DFT results

| compound | symmetry | method | vibrational free energy F_vib at T = 50 K [meV atom⁻¹] | vibrational free energy F_vib at T = 100 K [meV atom⁻¹] | vibrational free energy F_vib at T = 200 K [meV atom⁻¹] | vibrational free energy F_vib at T = 298 K [meV atom⁻¹] | vibrational free energy F_vib at T = 600 K [meV atom⁻¹] | vibrational free energy F_vib at T = 1000 K [meV atom⁻¹] |
|---|---|---|---|---|---|---|---|---|
| olivine MgMnSiO₄ | - | r²SCAN+U | 81 | 80 | 74 | 61 | -12 | -162 |
| La₇Ni₃ | P6₃mc | DFT-r2SCAN | 13 | 3 | -33 | -80 | -270 | -583 |